DFT results

| Crystal | Symmetry | System | Functional | Remark | Result |
|---|---|---|---|---|---|
| CrB-type ZrNi | - | after r2SCAN structural relaxation, unit cell with a < c < b | PBEsol + Boltzmann transport with a constant mean free path | not checked against measurements; the lattice has imaginary phonons at 295 K in one or more functionals | [ρ(B) − ρ(0)]/ρ(0) (orbital, B ⊥ J, mean of three axes, Bλ = 100 T nm) 1.1 %; [ρ(B) − ρ(0)]/ρ(0) (orbital, B ⊥ J, mean of three axes, Bλ = 1000 T nm) 32 %; orbital LMR at B × MFP = 100 T nm (mean of three axes) 0.56 %; orbital LMR at B × MFP = 1000 T nm (mean of three axes) 14 % |
| isolated neutral Si–Se atom pair | - | lowest-energy electronic solution found, vs. two non-interacting atoms | scalar-relativistic MP2 | not checked against measurements | E_int at R = 1.8 Å -4.452 eV; E_int at R = 2 Å -5.645 eV |
| charge-compensated Gd/Ce co-doped polar orthorhombic ZrO2 (Pca2_1) with Gd on 6.25% and Ce on 3.12% of cation sites and vacancies on 1.56% of O sites | - | 0 GPa, Zr29Gd2CeO63 quasirandom supercell, single configuration | PBEsol | not checked against measurements; 4f levels left out | calculated E_gap (counting any defect levels) 1.8 eV |
| bare TiN(100) | - | reaction Ru(EtCp)(dmpd) → Ru(EtCp)* + dmpd* (Ru(EtCp)(dmpd) = (2,4-dimethylpentadienyl)(ethylcyclopentadienyl)ruthenium) at a full inhibitor layer of butanal (bound by butanal → C4H7O* + ½ H2; 5.6 per nm²), 1.78 nm² cell, gas at 10 Pa | transition-state theory on r²SCAN+rVV10 | not checked against measurements; a surface atom is drawn up, over an unknown barrier; from a constrained structure, not a true saddle; the inhibitors move aside, over an unknown barrier; with estimated vibrations | log10 of the frequency factor for reaction of the adsorbed molecule in s⁻¹ at 250 °C 13.6; base-10 logarithm of the unimolecular rate constant from the adsorbed state in s⁻¹ at 250 °C -59.6 |
| bare copper(111) | - | tetrakis(dimethylamido)hafnium adsorbed on a full inhibitor layer of butyl(dimethylamino)dimethylsilane (bound by SiMe2(nBu)(NMe2) → SiC8H20N* + ½ H2; 1.3 per nm²), less one molecule per cell,, supercell area of 1.48 nm² | transition-state theory on rev-vdW-DF2//r²SCAN+rVV10 | not checked against measurements; with estimated vibrations | log10(k_des/s⁻¹) for molecular desorption at 150 °C 10.9 |
| gaseous FeBr(CO)3 | - | name: bromotricarbonyliron | B2GP-PLYP-D3(BJ)//ωB97X-D3(BJ) | not checked against measurements; a ground state's spin is unsure | vertical ionization energy 9.07 eV; adiabatic IE 8.38 eV; vertical first electron affinity 0.88 eV |
| gas-phase reaction Mo(MeCp)(CO)2(NO) + NH3 → Mo(NH2)(CO)2(NO) + MeCpH | - | - | ωB97M(2)//PBE0-D3(BJ) | not checked against measurements | enthalpy change of the reaction at 298 K 233.4 kJ/mol |
| amorphous In-Zn oxide (In:Zn = 1:1) | - | O atom (bonded to 4 In at 2.10 to 2.26 Å), defect-free, quenched sample 4 | r²SCAN | such values missed their lab check; a learned potential made the glass | ¹⁷O NMR quadrupolar coupling parameter C_Q 2.55 MHz; EFG asymmetry parameter η 0.72 |
| reaction W(Cp)* → W(cyclo[CCHCHCHCH])* + H* on W(110) | - | - | r²SCAN+rVV10//rev-vdW-DF2 | this method puts whole depositions too far uphill | reaction energy E_rxn, non-interacting separate adsorbates -0.48 eV |
| MoOI2/Mo(110) | - | - | rev-vdW-DF2 | this method missed its lab check on binding energies; some starts fell apart, so it may be short-lived | ΔG_ads (harmonic approximation, 200 °C, 10 Pa) -4.71 eV; ΔG_ads (harmonic approximation, 300 °C, 10 Pa) -4.41 eV; ΔG_ads (harmonic approximation, 400 °C, 10 Pa) -4.10 eV |
| t-Hf0.5Zr0.5O2:Sb (P42/nmc) with 12.5% Sb on the cation sublattice and 3.12% charge-compensating V_O on the O sublattice | - | 0 GPa, Hf14Zr14Sb4O62 quasirandom supercell, single configuration | PBEsol | not checked against measurements; the tetragonal cell is distorted, and is tetragonal only on average | smallest pseudocubic lattice constant 5.077 Å; second-longest pseudocubic lattice parameter 5.109 Å; largest of the three pseudocubic cell lengths 5.219 Å |
| HfO2 (polar orthorhombic Pca2₁) doped with Mg on 3.12% of the cation sublattice and charge-balanced by vacancies on 1.56% of O sites | - | stress-free, one Hf31MgO63 SQS, monodomain, 1 = long axis, 3 = polarization direction with fluorite as the nonpolar reference | HSE06 | not checked against measurements | elastic stiffness coefficient c11 (Voigt notation) 361 GPa; elastic stiffness coefficient c22 (Voigt notation) 407 GPa; elastic stiffness coefficient c33 (Voigt notation) 408 GPa; elastic stiffness coefficient c23 (Voigt notation) 129 GPa; elastic stiffness coefficient c13 (Voigt notation) 102 GPa; elastic stiffness coefficient c12 (Voigt notation) 135 GPa |
| silicon nitride | - | recoiling Si atom, β-Si3N4 structure, bonded to 4 N, 182-atom cell at 0 K, kicked along [0.18 -0.36 0.18 -1], 49° from pointing at a bonded neighbour, on a line that passes 0.8 Å from the Si atom 4.1 Å ahead | r²SCAN molecular dynamics | - | peak kinetic energy of any non-PKA atom (35.7 eV recoil) 3.0 eV; peak kinetic energy of any non-PKA atom (42.8 eV recoil) 5.0 eV; peak kinetic energy of any non-PKA atom (51.4 eV recoil) 7.8 eV; peak kinetic energy of any non-PKA atom (61.6 eV recoil) 11.4 eV; peak kinetic energy of any non-PKA atom (67.5 eV recoil) 13.4 eV; peak kinetic energy of any non-PKA atom (74 eV recoil) 15.9 eV |
| rhombohedral (R3m) InGaZnO4 in which 6.25% of the Ga is replaced by Y ([Y] = 7.7×10²⁰ cm⁻³) | - | non-SOC calculation, crystal with distinct Ga and Zn layers, ordered array of charge-neutral dopants, undoped lattice constants from r2SCAN | TASK on r²SCAN geometries | not checked against measurements | dopant-induced VB edge shift (host-core reference) 0.011 eV; Bloch character retained by the valence band edge 98 %; fraction of the valence band edge state on yttrium 0.1 %; EC(doped) − EC(undoped) with the host cores aligned 0.080 eV; unfolded weight at the conduction band edge Ec 96 %; yttrium character of the conduction band edge 0.6 % |
| reaction Ru(acac)2(CO)2* → Ru(CH3C(O)CC(CH3)O)(acac)(CO)2* + H* on Ru/Si-terminated CsCl-type RuSi(110) | - | acac: acetylacetonate | r²SCAN+rVV10//rev-vdW-DF2 | this method puts whole depositions too far uphill | reaction energy E_rxn, non-interacting separate adsorbates -0.77 eV |
| amorphous Ga2O3 | - | O atom (neighbours Ga at 1.88 Å (which has 5 O), Ga at 1.90 Å (5 O), Ga at 1.95 Å (5 O); H at 2.21 Å; 2.21 Å from the defect) at interstitial H (charge 0; as H on metal; nearest metals Ga at 1.8 Å, Ga at 2.5 Å, Ga at 2.5 Å, Ga at 2.8 Å and Ga at 3.0 Å) | HSE06 on r²SCAN geometries | a learned potential made the glass; this form is never the stable one in HSE06 | s contribution to the local spin moment in the PAW sphere 0.005 electrons; l = 1 projected spin population in the atom's PAW augmentation sphere 0.051 electrons |
| monoclinic hafnium oxide | P21/c, no. 14 | C_i, net magnetization 1 μB (q = -3), 0 μB (q = -4), metastable geometry for q = -3 | DD-r²SCAN | one charge is never the lowest (negative U); the same atoms are lower as another defect; an unsure charge correction; the host also self-traps holes; such values missed their lab check | vertical optical emission energy, defect to valence band, charge -4 before capture 3.16 eV; vertical absorption energy for exciting a valence band electron to the defect at charge -3 5.79 eV |
| gaseous SnI | - | name: tin monoiodide | CCSD(T)//ωB97X-D3(BJ) | not checked against measurements | vertical ionization energy 6.98 eV; adiabatic IE 6.98 eV; AEA 1.53 eV |
| clean (111) surface of platinum | - | C atom (in C2H6N; bonded to 3 H and N; one of 2 alike) of the adsorbed product of the step SiMe3(NMe2) → SiMe3* + NMe2*, at a coverage of 0.94/nm² | r²SCAN+rVV10 | the program warned about the relaxation's electronic state; the product may have lower forms | shortest C-H bond distance 1.09 Å; maximum bond distance r_max(C–H) 1.10 Å; interatomic distance between bonded C and N atoms 1.47 Å; z − z(top heavy atom of the adsorbate-free surface) 2.6 Å |
| Si(100)-(2×1), with one OH and one H on each dimer, and every OH on the same side of the row | - | reacted 1,3-dimethylimidazol-2-ylidene (turned into C5H9N2 (with H from the slab, with no bond to the surface)), coverage 0.85 per nm² | r²SCAN on r²SCAN+rVV10 geometries | other products may be lower | ΔVL on adsorption with respect to the adsorbate-free substrate -1.26 eV |
| sapphire (alumina) | - | O_i–O_i center, charge +2, spin 1, about C1 symmetry, nucleus: O with 1 O at 1.31 Å and 1 Al at 1.80 Å, part of the defect, 2.67 Å from the atom with the most spin | PBEsol on HSE06 geometries | - | isotropic ¹⁷O hyperfine constant A_iso -7.48 MHz; anisotropic ¹⁷O hyperfine coupling constant b (A∥ = a + 2b) -29.7 MHz; e²qQ/h for ¹⁷O -14.3 MHz; site spin magnetisation (Voronoi-cell integration) 0.335 electrons |
| polar orthorhombic (Pca21) HfO2 with Ta on 12.5% of the cation sites and compensating vacancies on 3.12% of the cation sites | - | stress-free, one quasi-random Hf27Ta4O64 cell, uniform polarization reversal with oxygen crossing the cation planes, through Pbcm | PBEsol | not checked against measurements | switching barrier Eb 161.0 meV per formula unit; relative energy of the reversed state (initial state = 0, dopants not redistributed) -2.7 meV per formula unit; ferroelectric polarization Ps along c, half of the total reversal 2P_s 67.6 μC/cm² |
| rhombohedral SrNi12B6 | R-3m, no. 166 | DFT-r2SCAN optimised crystal structure | PBEsol | - | Sharvin conductance per unit area through the (0001) plane 0.529 ×10¹⁵ S/m²; Sharvin conductance per unit area through the (10-10) plane 0.527 ×10¹⁵ S/m²; Sharvin conductance per unit area through the (11-20) plane 0.516 ×10¹⁵ S/m²; Sharvin conductance per unit area through the (10-11) plane 0.522 ×10¹⁵ S/m² |
| methylated amorphous SiO2 with 2.8 Si-CH3/nm² and 1.4 OH/nm² (model of SiOCH) | - | reaction [C2H3O2]* + Ru(chd)(CO)3 → [C2H3O2]Ru(chd)(CO)2* + CO (Ru(chd)(CO)3 = tricarbonyl(1,3-cyclohexadiene)ruthenium) at a full inhibitor layer of acetic acid (bound by AcOH + OH* → C2H3O2* + H2O; 0.7 per nm²), supercell area 1.45 nm², p_gas = 10 Pa | transition-state theory on r²SCAN+rVV10 | not checked against measurements; an unconfirmed saddle; one patch of a glass that a learned potential made; the slab may have a lower form; with estimated vibrations | log10 of net reaction events per site per second at 150 °C, disregarding competing reactions -17.5; log10 of net reaction events per site per second at 250 °C, disregarding competing reactions -14.2; log10 of net reaction events per site per second at 350 °C, disregarding competing reactions -12.0 |